Computed values

We ran ωB97M-V//ωB97X-D3(BJ) on gaseous Nb(NtBu)F2⁻ (singlet, anion of: (tert-butylimido)difluoroniobium) and found that its electronic energy of the triplet relative to the singlet is 0.31 eV.
When an H atom (of a hydroxyl; nearest O at 0.971 and 2.18 Å; its O has Zn at 1.97 Å (which has 4 O), In at 2.12 Å (6 O)) at interstitial H (charge +1; as a hydroxyl; nearest metals Zn at 2.4 Å, In at 2.7 Å, Zn at 2.9 Å, Ga at 3.0 Å and Zn at 3.0 Å) in a-InGaZnO$_{4}$ (cooling rate 3 K/ps) is calculated with r2SCAN (remark: such values missed their lab check, which had only other elements; a learned potential made the glass; includes a lasting rearrangement of the glass), the quadrupole coupling C_Q of ²H is 0.278 MHz and the field-gradient asymmetry η is 0.06.
When an Al atom (bonded to 3 C, and to O of the surface) of intact adsorbed AlEt3 on Si(100)-(2×1), with one OH and one H on each dimer, and every OH on the same side of the row (coverage 0.85 per nm²) is calculated with r2SCAN ΔSCF on r2SCAN+rVV10 geometries (remark: not checked against measurements), the core-level Al 2p3/2 binding-energy shift (relative to Al bonded to 3 C in gaseous AlEt3) is -2.40 eV, the initial-state part of the Al 2p3/2 shift (relative to Al bonded to 3 C in gaseous AlEt3) is -1.01 eV and the final-state (screening) part of the Al 2p3/2 shift (relative to Al bonded to 3 C in gaseous AlEt3) is -1.39 eV.
When the fcc Ir(111)/N (12.1 atoms/nm²)/fcc Ir(111) interface (bottom-to-top order, close-packed directions parallel, both leads aligned) is calculated with PBEsol (remark: the same calculation in r2SCAN missed its lab check; an idealized interface), the work of separation (at the weakest cut) is 2.23 J/m².
When a free-standing (010) film of 12 cation layers cut from polar orthorhombic (Pca21) Hf0.5Zr0.5O2 (polar axis c, Hf and Zr in alternate planes, bare) is calculated with r2SCAN+rVV10 (remark: the same calculation in HSE06 missed its lab check; the k-mesh can miss a band edge), the ionisation energy (from the bulk band edge, mean of both faces) is 7.63 eV.
We ran r2SCAN ΔSCF on r2SCAN+rVV10 geometries on an N atom (in C8H25N4Zr; bonded to H, 2 C and Zr; donating an H bond to O) of reacted Zr(NMe2)4 (turned into C8H25N4Zr (with H from the slab, on Hf and O)) on amorphous HfO2 with 6.7 OH per nm² (coverage 0.84 per nm²) (remark: not checked against measurements; one small patch, and a learned potential made the glass; other products may be lower) and found that its core-level N 1s binding-energy shift (relative to N bonded to 2 C and Zr in gaseous Zr(NMe2)4) is 1.43 eV, its initial-state part of the N 1s shift (relative to N bonded to 2 C and Zr in gaseous Zr(NMe2)4) is 1.81 eV and its final-state (screening) part of the N 1s shift (relative to N bonded to 2 C and Zr in gaseous Zr(NMe2)4) is -0.38 eV.
We ran r2SCAN-D4//ωB97X-D3(BJ) on the loss of I⁻ from IrI(CO) on gas-phase electron attachment to leave neutral Ir(CO) (remark: not checked against measurements; a ground state's spin is unsure) and found that its thermochemical threshold energy at 0 K is -0.56 eV.
We ran ωB97X-D3(BJ) on an intermediate in the gas-phase ligand metathesis TiF$_{4}$ + AlH$_{3}$ → TiHF$_{3}$ + AlH$_{2}$F (S = 0, new bonds formed and old bonds not yet broken) and found that its entropy at 298 K and 1 bar relative to the separated reactants is -131.6 J/(mol K), its Ti-Al distance (additional bond between the two reactants) is 2.88 Å, its Ti-Al Mayer bond order (additional bond between the two reactants) is 0.23 and its total Hirshfeld charge on the first reactant's atoms is -0.06 e.
We ran optB88-vdW//rev-vdW-DF2 on conversion of the ring species cyclo[CH(SiH$_{3}$)CHCHCHCH]* to cyclo[CH(SiH$_{2}$)CHCHCHCH]* with release of H* onto Co/Si-terminated CoSi(100) (remark: the same calculation in rev-vdW-DF2 missed its lab check; the barrier may be too low, as DFT didn't follow the whole path; it probably has a faster way to split) and found that its activation barrier from the adsorbed reactant is 0.18 eV and its energy of the transition state relative to the gas-phase reactant is -1.83 eV.
We ran B2GP-PLYP-D3(BJ)//ωB97X-D3(BJ) on the gas-phase dissociation SnMe3Br → SnMe3 + Br (remark: not checked against measurements) and found that its bond dissociation energy at 0 K is 3.72 eV.
When the reaction Ge-H* + MoO2Cl2 → Ge-Cl* + MoHO2Cl (ligand's swap with surface hydrogen) on Ge(100) (2×1) surface with two H per dimer, one on each dimer atom (1.28 nm² surface cell) is calculated with RPBE//r2SCAN+rVV10 (remark: not checked against measurements), the adsorption energy before reaction (negative if bound) is 0.38 eV, the reaction energy (from the separated reactants to the separated products) is 0.65 eV, the reaction energy (from the separated reactants to the adsorbed products, before desorption) is 1.19 eV and the desorption energy of the gaseous product is -0.54 eV.
When CsCl-type RhIn (crystal structure from r2SCAN) is calculated with LAK (remark: the lattice has imaginary phonons at 295 K in one or more functionals), the product ρλ of resistivity and mean free path (constant mean free path) is 14.2 ×10⁻¹⁶ Ω m².